Calculated properties

[r²SCAN on r²SCAN+rVV10 geometries] NH2/NH-terminated β-Si3N4(0001) with 6.0 NH2 nm⁻² and 6.0 NH nm⁻², surface N atom (bonded to 2 H and Si, and to Zr of the adsorbate; donating an H bond to N; level with the adsorbate-free surface's top heavy atom) beside intact adsorbed ZrCl4, coverage 0.67 per nm²: ground-state Bader charge of N = -1.66 e, Bader charge of N with the core hole (hole charge included) = -1.48 e